Simulation summary

With DFT-r2SCAN, we obtain for monoclinic As4 Hf1 Ni3 Pd1 Zr2 [No. 6] a states at the Fermi level per eV per atom of its element (Hf 5d) of 0.16, a states at the Fermi level per eV per atom of its element (Zr 4d) of 0.18, a states at the Fermi level per eV per atom of its element (Ni 3d) of 0.14, a states at the Fermi level per eV per atom of its element (Pd 4d) of 0.063, a states at the Fermi level per eV per atom of its element (As 4s) of 0.004 and a states at the Fermi level per eV per atom of its element (As 4p) of 0.057. Calculations on CuInF5 [C2/c] with DFT-r2SCAN yield a bulk modulus of 80 GPa.